Calculated properties

r2SCAN gives CuRbTeS3 [P21/m] a volume per atom of 29.7 A^3/atom.